## bare monoclinic HfO2(-111), surface O atom (bonded to 2 Hf, and to Si of the adsorbate; level with the adsorbate-free surface's top heavy atom) beside intact adsorbed Si2H6, coverage 0.76 per nm²
r2SCAN+rVV10 results
remark: at best metastable, as a reacted form is lower
shortest O–Hf bond: 2.07 Å
largest bond length d(O–Hf): 2.19 Å
O(surface)-Si(adsorbate) bond distance: 1.72 Å